DFT results

rhombohedral In4CdMgSe8 (space group R3m) / HSE06 / computed Eg: 0.52 eV
Ga3PAsSb (space group P3m1), +1% uniaxial strain along [0001] / HSE06 / computed Eg: 0.27 eV